DFT results

| Crystal | System | Method | Remark | Vertical CTL (0 → -1) referenced to the VBM of a-InGaZn4O7 [eV] | Reorganization energy in the final charge state, q = 0 → -1 [eV] | Vertical CTL (-1 → 0) referenced to the VBM of a-InGaZn4O7 [eV] | Reorganization energy in the final charge state, q = -1 → 0 [eV] | Mass-weighted distortion ΔQ (0/-1) [amu^½ Å] |
|---|---|---|---|---|---|---|---|---|
| N substituting for O near the a-Al2O3/a-InGaZn4O7 interface | a-Al2O3 side, 0.0 Å from interface 1, local coordination 2 Al + 2 Zn | HSE | one site in one model; a metastable level; this method missed its lab check; includes rebonding | 2.87 | 1.48 | 0.15 | 1.24 | 6.2 |